DFT results

We ran PBE0-D3(BJ) on the gas-phase reaction GeH3(vinyl) → GeH3 + vinyl and found that its Ge-C distance to the leaving ligand in the reactant is 1.931 Å, its total Wiberg-Mayer bond order to the leaving ligand is 0.94, its relaxed force constant of the bond that breaks is 277 N/m, its Bader charge on the leaving ligand in the reactant is -0.39 e and its electronic dissociation energy to unrelaxed fragments is 382 kJ/mol. When the gas-phase reaction GeMe3I → GeMe2I + Me is calculated with PBE0-D3(BJ), the Ge-C distance to the leaving ligand in the reactant is 1.942 Å, the total Wiberg-Mayer bond order to the leaving ligand is 0.92, the relaxed force constant of the bond that breaks is 262 N/m, the Bader charge on the leaving ligand in the reactant is -0.35 e and the electronic dissociation energy to unrelaxed fragments is 366 kJ/mol. We ran PBE0-D3(BJ) on the gas-phase reaction GeMe3(OEt) → GeMe2(OEt) + Me and found that its Ge-C distance to the leaving ligand in the reactant is 1.946 Å, its total Wiberg-Mayer bond order to the leaving ligand is 0.88, its relaxed force constant of the bond that breaks is 258 N/m, its Bader charge on the leaving ligand in the reactant is -0.39 e and its electronic dissociation energy to unrelaxed fragments is 374 kJ/mol. When the gas-phase reaction GeHEt3 → GeHEt2 + Et is calculated with PBE0-D3(BJ), the Ge-C distance to the leaving ligand in the reactant is 1.960 Å, the total Wiberg-Mayer bond order to the leaving ligand is 0.91, the relaxed force constant of the bond that breaks is 247 N/m, the Bader charge on the leaving ligand in the reactant is -0.38 e and the electronic dissociation energy to unrelaxed fragments is 354 kJ/mol. When the gas-phase reaction GeMe3(NMe2) → GeMe2(NMe2) + Me is calculated with PBE0-D3(BJ), the Ge-C distance to the leaving ligand in the reactant is 1.956 Å, the total Wiberg-Mayer bond order to the leaving ligand is 0.87, the relaxed force constant of the bond that breaks is 248 N/m, the Bader charge on the leaving ligand in the reactant is -0.40 e and the electronic dissociation energy to unrelaxed fragments is 362 kJ/mol. We ran PBE0-D3(BJ) on the gas-phase reaction GeMe(NH2)3 → Ge(NH2)3 + Me and found that its Ge-C distance to the leaving ligand in the reactant is 1.938 Å, its total Wiberg-Mayer bond order to the leaving ligand is 0.86, its relaxed force constant of the bond that breaks is 267 N/m, its Bader charge on the leaving ligand in the reactant is -0.38 e and its electronic dissociation energy to unrelaxed fragments is 377 kJ/mol. We ran PBE0-D3(BJ) on the gas-phase reaction Ge(vinyl)4 → Ge(vinyl)3 + vinyl and found that its Ge-C distance to the leaving ligand in the reactant is 1.940 Å, its total Wiberg-Mayer bond order to the leaving ligand is 0.88, its relaxed force constant of the bond that breaks is 264 N/m, its Bader charge on the leaving ligand in the reactant is -0.41 e and its electronic dissociation energy to unrelaxed fragments is 378 kJ/mol. When the gas-phase reaction GeEt4 → GeEt3 + Et is calculated with PBE0-D3(BJ), the Ge-C distance to the leaving ligand in the reactant is 1.963 Å, the total Wiberg-Mayer bond order to the leaving ligand is 0.89, the relaxed force constant of the bond that breaks is 245 N/m, the Bader charge on the leaving ligand in the reactant is -0.39 e and the electronic dissociation energy to unrelaxed fragments is 357 kJ/mol. We ran PBE0-D3(BJ) on the gas-phase reaction GeF4(CO) → GeF4 + CO (remark: a ligand is only loosely held) and found that its Ge-C distance to the leaving ligand in the reactant is 3.177 Å, its total Wiberg-Mayer bond order to the leaving ligand is 0.06, its Bader charge on the leaving ligand in the reactant is 0.02 e and its electronic dissociation energy to unrelaxed fragments is 12 kJ/mol.